First-principles data

| compound | space group | case | functional | remark | result |
|---|---|---|---|---|---|
| tetragonal Ca2Mg3InZn6 | I4mm | - | r2SCAN meta-GGA | - | mean atomic volume 19.8 A^3/atom |
| tetragonal YRu2P2 | I4/mmm | [100]–[001] shear strain: +3.38% | r2SCAN+SOC | - | density of electronic states g(E) within roughly 0.2 eV on either side of the Fermi level 0.355 states/eV per atom |
| Si7Ge9 | P3m1 | +2.4% uniaxial strain along [0001] | HSE06 hybrid DFT | - | computed VBM–CBM gap 0.64 eV |
| trigonal CsLiCdO2 | P3m1 | - | vdW-DF-cx | - | direction-averaged hole mass m_h (harmonic mean) 1.258 m_e |
| cubic Be4IrGa | F-43m | - | PET-OMAD-S (machine-learned potential) | - | heat of formation -0.41 eV atom⁻¹ |
| Sr2ZnSe2F2 | P-4m2 | on the lattice of Sr2ZnTe2F2 | SevenNet-l3i5 (machine-learned potential) | without LO-TO splitting | highest phonon wavenumber at q = 0 (without LO–TO splitting) 241 cm^-1 |
| trigonal Hf2CN4 | P-3m1 | - | DFT (PBEsol) | - | bulk modulus B_0 177 GPa |
| rhombohedral NaRhF6 | R-3 | - | MS0 | - | density of electronic states g(E) within roughly 0.2 eV on either side of the Fermi level 0.630 states/eV per atom; spin polarization near the Fermi level -100 %; maximum local spin moment 1.199 μ_B |
| cubic perovskite BaNbO3 | Pm-3m | - | HSE06 hybrid DFT | without LO-TO splitting | highest phonon wavenumber at q = 0 (without LO–TO splitting) 530 cm^-1 |
| trigonal Sc3In2GaN6 | P3m1 | [1-100]–[0001] shear strain: +1.12% | LC-ωPBE | - | computed VBM–CBM gap 7.30 eV |
| InGa3PAs3 | R3m | +2% uniaxial strain along [1-100] | HSE06 hybrid DFT | - | computed lowest direct band-gap energy E_dir 0.745 eV |
| orthorhombic CsH2I | Pmmn | - | r2SCAN meta-GGA | - | computed lowest direct band-gap energy E_dir 4.842 eV |
| W4AlC | I422 | - | DFT (PBEsol) | doubtful: the cell and its end members may not have kept one structure | E_mix (ref. W2Al and W2C, both I4/mcm) 184.5 meV atom⁻¹ |
| trigonal Al3BN2Sb2 | P3m1 | - | HSE06 hybrid DFT | - | mean atomic volume 16.3 A^3/atom |
| tetragonal Na2InAlSe4 | I-4 | with the lattice vectors of Ag2InAlSe4 | HSE06 hybrid DFT | - | average nearest-neighbor distance ⟨d_NN⟩ 2.475 Å; mean distance between the sodium site and the 4 closest atoms 2.727 Å |
| tetragonal BaMgGa3 | I-4m2 | - | PET-OMAD-S (machine-learned potential) | - | single-crystal elastic constant C44 35.69 GPa; Poisson's ratio (Hill) 0.237; longitudinal sound speed in the polycrystalline material 3.824 km/s; isotropic aggregate V_S 2.244 km/s; Debye temperature (elastic) 260.2 K |